Simulation summary

Crystal & Space group & Method & E_compound − E_competing phases [meV atom⁻¹] \\
\hline
KAuF4 (potassium tetrafluoroaurate) & Cc, #9 & r2SCAN & 49 \\